## La2Pt6Zn (0001) surface [P-3m1, trigonal], 12.1 Å film
PBEsol results
near-Fermi-level density of states (DOS, window half-width ≈ 0.2 eV): 0.267 states/eV per atom

## Ir2Ni (001) surface [I4/mmm, tetragonal], 5.4 Å film
vdW-DF-C09 results
near-Fermi-level density of states (DOS, window half-width ≈ 0.2 eV): 1.587 states/eV per atom

## AuCuZr [I4mm, tetragonal]
LDA results
near-Fermi-level density of states (DOS, window half-width ≈ 0.2 eV): 0.552 states/eV per atom
mean Fermi velocity ⟨vF⟩: 2.311 10⁵ m/s

## AlLa2Si (010) surface [Pmc21, orthorhombic], 18.2 Å film
PBEsol results
near-Fermi-level density of states (DOS, window half-width ≈ 0.2 eV): 1.105 states/eV per atom

## C2InSiTi4 (11-20) surface [P-6m2, hexagonal], 6.1 Å film
vdW-DF2 results
near-Fermi-level density of states (DOS, window half-width ≈ 0.2 eV): 0.802 states/eV per atom

## SrRuRhSi2 [I-4m2]
r2SCAN results
near-Fermi-level density of states (DOS, window half-width ≈ 0.2 eV): 0.416 states/eV per atom

## FeInTi2, (110) film, about 8 Å thick (on the ordered crystal's own axes), with Ga for the outermost In
SCAN+rVV10 results
near-Fermi-level density of states (DOS, window half-width ≈ 0.2 eV): 0.918 states/eV per atom

## Al8Ir2Rh, (001) film, about 11 Å thick (on the ordered crystal's own axes)
SG4 results
near-Fermi-level density of states (DOS, window half-width ≈ 0.2 eV): 0.328 states/eV per atom